Calculated properties

When a 2D slab of CaFAt (space group P4/nmm, #129) (2 ML) is calculated with r²SCAN+D3(BJ), the calculated bandgap energy is 3.85 eV.
When Na replacing Li (site 2 of 2) in antifluorite Li6CoO4 (substitution level 1/24) is calculated with r²SCAN+rVV10, the total magnetic moment per cell is 12 μB and the largest local spin magnetic moment μ_spin is 2.476 μB.
When BaPdCl4 (space group Pbcn) is calculated with r²SCAN+D3(BJ), the calculated minimum vertical band gap is 1.508 eV.
We ran HSE06 hybrid DFT on the (010) surface of α-OsP4 (space group P21/c) (14.0 Å film) and found that its mean NN distance is 2.204 Å, its slab thickness between the outermost nuclei is 13.39 Å and its shortest interatomic distance is 2.137 Å.
We ran HSE06 hybrid DFT on the (100) surface of YSc2N3 (space group P4/nmm) (8.2 Å film) and found that its calculated bandgap energy is 0.56 eV.
When a slab cut parallel to the (100) plane of SrScP (slab thickness of about 10 Å, indexed in the ordered cell, Sc atoms nearest the surface replaced with Sn) is calculated with HSE12s+SOC, the vacuum work function is 3.21 eV.
We ran DFT (PBEsol) on Pb replacing Mo (site 2 of 2) in Zn3Mo2O9 (space group P21/m, #11) (substitution level 1/4) (remark: doubtful) and found that its substitutional energy is 9.06 eV.
When a neutral Si vacancy (site 2 of 2) in SnSi3C2Ge2 (space group C2, #5) (supercell size: 32 atoms, reference: pure elements) is calculated with DFT (PBEsol), the formation enthalpy is 3.00 eV.
When Hf2MoPtSi2 (space group Pmn21, #31) is calculated with r2SCAN meta-GGA, the a-axis lattice constant is 3.718 Å, the lattice parameter b is 6.741 Å and the lattice parameter c is 7.822 Å.
We ran HSE06 hybrid DFT on a slab cut parallel to the (101) plane of Ti3Mo2Zn (around 9 Å thick, {310} surface in the parent cubic setting, substitutional Zr on the outermost Ti sites) and found that its calculated bandgap energy is 0.00 eV.
When a neutral Sc vacancy (site 1 of 2) in Y2Sc5InN8 (space group P4/mmm, #123) (supercell size: 32 atoms, reference: pure elements) is calculated with DFT (PBEsol) (remark: doubtful), the formation enthalpy is 8.87 eV.
When the (101) surface of Sr8Ag (space group I4/mmm, #139) (thickness t = 8.4 Å) is calculated with r2SCAN meta-GGA (remark: doubtful), the density of states within about 0.2 eV of the Fermi energy is 1.133 states/eV per atom.